a dielectric-dependent hybrid with spin–orbit coupling predicts that the KxAg1−xNbO3 (x = 0.5)/LaxBi1−xGaO3 (x = 0.5) interface grown on La0.5Bi0.5GaO3(001) has a valence-band edge of the first layer above that of the second layer of -0.108 eV, a computed Eg(first layer) of 2.511 eV and a computed Eg(second layer) of 4.082 eV.
r2SCAN gives a TiCu2Al/c-BN(110) Schottky junction an interfacial energy of 3.25 J m-2.
HSE06 with spin–orbit coupling predicts that the InxAl1−xAs (x = 0.875)/InAs1−xPx (x = 0.8125) interface grown on InAs0.1875P0.8125(001) has a conduction-band edge of the second layer above that of the first layer of 0.204 eV, a valence-band edge of the first layer above that of the second layer of 0.359 eV, a computed Eg(first layer) of 0.593 eV and a computed Eg(second layer) of 1.157 eV.
r²SCAN+rVV10 with HSE06 band edges gives Ag(100)/ML MoTe2 (remark: this method failed a lab check: a barrier's change between two contacts, against spectra) a Schottky barrier height for electrons of 0.46 eV and a Schottky barrier height for holes of 0.916 eV.
r²SCAN+rVV10 gives BeTe(110) (F-43m) on a CeO2(110) (Fm-3m) substrate a work of separation of 2.23 J m-2, a shortest nearest-neighbour distance across the interface of 1.58 angstrom and a potential step due to the interface dipole of 1.91 eV.
r2SCAN predicts that a WN/GaN(0001) Schottky junction has an interfacial energy of -0.55 J m-2.
r²SCAN+rVV10 predicts that NdCd(111) (Pm-3m) on a Pd(111) (Fm-3m) substrate has a work of separation of 3.75 J m-2, a shortest nearest-neighbour distance across the interface of 2.67 angstrom and a contact potential Vc of -2.73 eV.
r²SCAN with HSE06 band edges gives a WNi4/Ge(111) Schottky junction (remark: this method failed its lab check) a Schottky barrier height for electrons of 0.63 eV and a Schottky barrier height for holes of 0.02 eV.
r²SCAN+rVV10 predicts that baddeleyite-type ZrO2(001) with a W(110) overlayer has a vertical distance across the interface of 1.42 angstrom.
r²SCAN with HSE06 band edges predicts that a LaSr gate electrode on a-HfO2 (remark: a learned potential made the glass; doubtful) has a Schottky barrier height for holes of 4.64 eV.
r²SCAN with HSE06 band edges gives MoSi2 on AlSb(110) (remark: this method failed a lab check: a barrier's change between two contacts on one III–V crystal; this method failed a lab check: a barrier's change between two nitrides or other such compounds on Si or Ge) a Schottky barrier height for electrons of 0.89 eV and a Schottky barrier height for holes of 0.68 eV.
r²SCAN+rVV10 predicts that Cu(001) on HfSiO4(101) (zircon structure) has a vertical distance across the interface of 2.17 angstrom.
r²SCAN+rVV10 with HSE06 band edges gives the Nd2O2Se(0001) (P-3m1)/InSe(0001) (P-6m2) heterojunction (remark: 4f levels left out) a valence-band edge of the film above that of the substrate of 1.02 eV and a conduction-band edge of the film above that of the substrate of 2.90 eV.
r2SCAN predicts that a Pb/Ge(110) Schottky junction has an interfacial energy of 0.65 J m-2.
HSE06 with spin–orbit coupling gives the AlxGa1−xN (x = 0.5625)/InxAl1−xN (x = 0.1875) interface grown on In0.125Al0.875N(10−10) a conduction-band edge of the second layer above that of the first layer of -0.428 eV, a computed Eg(first layer) of 4.440 eV and a computed Eg(second layer) of 3.739 eV.
r²SCAN+rVV10 with HSE06 band edges predicts that the HfO2(101) (P42/nmc)/HgCdO2(100) (C2/m) heterojunction has a valence-band edge of the film above that of the substrate of -1.21 eV and a conduction-band edge of the film above that of the substrate of 3.24 eV.